When an O atom (bonded to 2 Zr at 2.14 to 2.23 Å, 1 Hf at 2.15 Å and 1 Y at 2.27 Å; bonded to the added Y; 3.8 Å into the orthorhombic Hf0.5Zr0.5O2 from the electrode's outer plane that the polarization points towards) at Y on Hf's site (2.9 Å into the orthorhombic Hf0.5Zr0.5O2 from the electrode's outer plane that the polarization points towards) in a stack of orthorhombic Hf0.5Zr0.5O2 between TiN(111) electrodes with 5.6 more O per nm² is calculated with DFT (r2SCAN) (remark: one small model of the interface; the oxide has a head-to-head domain wall), the O Bader charge (ground state) is -1.40 e and the number of electrons gained by the core-ionized atom in bands within ~1 eV of EF is 0.00. We ran DFT (r2SCAN) on Al on La's site next to Ge on La's site in hexagonal La2O3 (P-3m1) (charge -1, atom: O with 1 Al at 1.83 Å, 1 Ge at 1.98 Å and 2 La at 2.57 Å, 1.8 Å from the defect) and found that its net Bader charge on O in the ground state is -1.49 e and its Δq_Bader(O) relative to the pristine bulk is -0.12 e. When the C_O-Sr_Hf associate in ordered Hf₀.₅Zr₀.₅O₂ (Pc) (polar orthorhombic polymorph, (001) planes occupied alternately by hafnium and zirconium, defect of net charge 0 at the oxygen position 2.04 to 2.16 Å from 2 Zr and 2.13 Å from 1 Hf) is calculated with DFT (r2SCAN), the q_Bader(O) for one atom 2.3 Å from the defect center is -1.22 e, the q_Bader(Zr) for one atom 2.4 Å from the defect center is 2.44 e, the q_Bader(Zr) for one atom 2.5 Å from the defect center is 2.55 e, the q_Bader(O) for one atom 2.5 Å from the defect center is -1.33 e, the q_Bader(O) for one atom 2.6 Å from the defect center is -1.36 e and the q_Bader(O) for one atom 2.7 Å from the defect center is -1.31 e. When the Y_Al-V_O associate in α-Al₂O₃ (q = +2) is calculated with DFT (r2SCAN), the q_Bader(O) for one atom 1.6 Å from the defect center is -1.61 e, the q_Bader(Al) for one atom 2.0 Å from the defect center is 2.49 e, the q_Bader(O) for one atom 2.0 Å from the defect center is -1.68 e, the q_Bader(O) for one atom 2.2 Å from the defect center is -1.64 e, the q_Bader(O) for one atom 2.5 Å from the defect center is -1.62 e and the q_Bader(O) for one atom 2.6 Å from the defect center is -1.64 e. We ran r²SCAN on r²SCAN+rVV10 geometries on a surface O atom (bonded to H and 3 Zn; level with the adsorbate-free surface's top heavy atom) beside reacted HBr (split into Br (on Zn) and H (on O)) on bare wurtzite ZnO(10-10) (coverage 0.75 per nm²) (remark: other products may be lower) and found that its O Bader charge (ground state) is -1.29 e and its Bader charge on O in the core-hole state, including the charge of the hole is -0.84 e. We ran r²SCAN on r²SCAN+rVV10 geometries on a surface O atom (bonded to 2 Hf, and to Sn of the adsorbate; 0.1 Å below the adsorbate-free surface's top heavy atom) beside reacted Sn(NMe2)4 (turned into C8H25N4Sn (with H from the slab, on Hf and O)) on (001)-oriented monoclinic HfO₂ after surface hydroxylation (7.6 × 10¹⁴ OH/cm² in bridging sites) (at a coverage of 0.95/nm²) (remark: other products may be lower) and found that its O Bader charge (ground state) is -1.28 e and its Bader charge on O in the core-hole state, including the charge of the hole is -0.79 e. When an O atom (bonded to H and C, and to Si of the surface) of intact adsorbed EtOH on bare (101̄0)-oriented β-Si₃N₄ surface (at a coverage of 0.76/nm²) is calculated with r²SCAN on r²SCAN+rVV10 geometries (remark: a bond of the surface opens), the O Bader charge (ground state) is -1.38 e, the Bader charge on O in the core-hole state, including the charge of the hole is -0.87 e and the core-hole-induced increase in the adsorbate's Bader electron count (overestimates CT) is 0.16. When an O atom (in C7H17HfN2O2; bonded to C and Hf; one of 2 alike) of the adsorbed product of the step O-Hf(NEtMe)3* + HCOOH → O-Hf(NEtMe)2(O2CH)* + HNEtMe (earlier: Hf(NEtMe)4 binds at O-H and loses NEtMe as HNEtMe) on OH-terminated α-cristobalite SiO₂(101) bearing 4.9 single Si–OH groups per square nanometer (at a coverage of 0.61/nm²) is calculated with r²SCAN on r²SCAN+rVV10 geometries (remark: the product may have lower forms), the O Bader charge (ground state) is -1.24 e.